Computed values

Compound, Space group, Case, measured, Theory, Result
N4 Sc3 Ta1, "P63/mmc, no. 194", -, -, r2SCAN, density 7.02 g/cm³; energy above competing phases 6 meV/atom; cohesive energy 6.92 eV/atom; states at Fermi level 0.06 per eV per atom
La1 Ru1 Si1, "P4/nmm, no. 129", -, -, r2SCAN, density 6.86 g/cm³; energy above competing phases -32 meV/atom; cohesive energy 5.81 eV/atom; states at Fermi level 0.73 per eV per atom
Ag1 Ga1 S4 Zn2, "I-42m, no. 121", -, -, r²SCAN+rVV10, density 4.48 g/cm³; energy above competing phases 9 meV/atom; cohesive energy 3.52 eV/atom
Fe1 Mn7, "Fm-3m, no. 225", -, -, r2SCAN, density 6.79 g/cm³; energy above competing phases 59 meV/atom; cohesive energy 3.35 eV/atom; states at Fermi level 0.68 per eV per atom
perovskite KZnF3, Pm-3m, -, "density 4.024 g/cm³ (cubic perovskite, 295 K, X-ray density)", r2SCAN, density 4.05 g/cm³; energy above competing phases -22 meV/atom; cohesive energy 3.83 eV/atom
K2NaH2IO6·4H2O, "P-1, no. 2", -, -, r2SCAN, density 2.69 g/cm³; energy above competing phases -22 meV/atom; cohesive energy 3.47 eV/atom
Ba2NF, R-3m, -, -, r2SCAN, density 5.57 g/cm³; energy above competing phases -3 meV/atom; cohesive energy 4.40 eV/atom
Ge4 Na1 Pt6, "P-6m2, no. 187", -, -, PBEsol, density 13.86 g/cm³; energy above competing phases 9 meV/atom; states at Fermi level 0.27 per eV per atom
Hf1 La1 Rh1, "P4/nmm, no. 129", -, -, r2SCAN, density 9.58 g/cm³; energy above competing phases -6 meV/atom; cohesive energy 5.89 eV/atom; states at Fermi level 0.99 per eV per atom
In3 O6 V1, "R-3, no. 148", -, -, r²SCAN+U, density 6.58 g/cm³; energy above competing phases 31 meV/atom
Al1 Be4 Pt1, "F-43m, no. 216", -, -, r2SCAN, density 7.24 g/cm³; energy above competing phases 14 meV/atom; cohesive energy 4.55 eV/atom; states at Fermi level 0.17 per eV per atom
Ca2 O3 Zn1, "Cmc21, no. 36", -, -, r2SCAN, density 3.65 g/cm³; energy above competing phases 99 meV/atom; cohesive energy 4.94 eV/atom
S1 Se3 Zn4, "R3m, no. 160", -, -, r2SCAN, density 5.02 g/cm³; energy above competing phases 9 meV/atom; cohesive energy 2.93 eV/atom
Ga1 O3 Si1, "P-31m, no. 162", -, -, r2SCAN, density 4.24 g/cm³; energy above competing phases 59 meV/atom; cohesive energy 5.67 eV/atom
TaMo2, I4/mmm, -, -, r2SCAN, density 12.64 g/cm³; energy above competing phases -7 meV/atom; cohesive energy 6.59 eV/atom; states at Fermi level 0.37 per eV per atom
Ti5Tc4Cu, P4/mmm, -, -, r2SCAN, density 7.83 g/cm³; energy above competing phases 17 meV/atom; cohesive energy 5.71 eV/atom; states at Fermi level 0.83 per eV per atom
Ir1 La4 O7, "C2/m, no. 12", -, -, r2SCAN, density 7.67 g/cm³; energy above competing phases 60 meV/atom; cohesive energy 6.70 eV/atom; states at Fermi level 0.16 per eV per atom
Er1 O3 Sc1, "Pnma, no. 62", -, -, HSE06, density 7.20 g/cm³; energy above competing phases 41 meV/atom
La1 Mg2 Ni1, "Cmcm, no. 63", -, -, r²SCAN+rVV10, density 4.63 g/cm³; energy above competing phases -1 meV/atom; cohesive energy 3.38 eV/atom; states at Fermi level 0.61 per eV per atom
Ca1 N2 Zn2, "P-3m1, no. 164", -, -, r²SCAN+rVV10, density 5.44 g/cm³; energy above competing phases -108 meV/atom; cohesive energy 3.63 eV/atom
MnP-type IrSi, "Pnma, no. 62", -, density 13.1 g/cm³, r2SCAN, density 12.95 g/cm³; energy above competing phases -28 meV/atom; cohesive energy 6.63 eV/atom; states at Fermi level 0.35 per eV per atom
LaCo3GeC, P6/mmm, no spin, -, r2SCAN, density 8.65 g/cm³; cohesive energy 5.11 eV/atom; states at Fermi level 0.266 per eV per atom
ZnAlPS, R3m, -, -, r2SCAN, density 3.17 g/cm³; cohesive energy 3.55 eV/atom
As2 Cu5 O10, "P-1, no. 2", -, -, r2SCAN, density 5.32 g/cm³; energy above competing phases 15 meV/atom; cohesive energy 4.14 eV/atom